crystal & space group & system & method & remark & common logarithm of the vacancy content per matrix atom that puts half of the S in S–vacancy complexes at 100 °C & common logarithm of the vacancy content per matrix atom that puts half of the S in S–vacancy complexes at 400 °C & common logarithm of the vacancy content per matrix atom that puts half of the S in S–vacancy complexes at 800 °C \\
\hline
VSi$_{2}$ & P6$_{2}$22 & one S atom captured by the Si monovacancy & RPBE on rescaled r2SCAN geometries & not checked against measurements & -87.3 & -48.7 & -30.8 \\